{"compound": "a-InGaZnO4 model prepared by cooling at 270 K/ps", "system": "O atom (bonded to 2 In and 1 Zn at 1.86 to 2.08 Å), quenched, defect-free, sample ID 2", "method": "LAK on r2SCAN geometries", "remark": "such values missed their lab check; a learned potential made the glass", "oxygen-17 quadrupolar coupling C_Q [MHz]": 4.21}